DFT (r2SCAN) gives a (100) slab of Np₂Pd₂In in P4/mbm (t_film = 3.8 Å) (remark: not the ground state; doubtful) a near-Fermi-level density of states (DOS, window half-width ≈ 0.2 eV) of 0.758 states/eV per atom. DFT (r2SCAN) predicts that the P_Sb defect (4-fold site) in LaIrPdSb₂ in Cmme (site fraction 1/12) has a substitutional energy of -0.55 eV. DFT (r2SCAN) predicts that In2GaAlAs4 in I-42m has a length of lattice vector a of 5.875 Å and a c-axis lattice parameter of 11.83 Å. DFT (LDA) gives a (101̄0) slab of WNi₃ in P6₃/mmc (t_film = 8.7 Å) a near-Fermi-level density of states (DOS, window half-width ≈ 0.2 eV) of 0.781 states/eV per atom.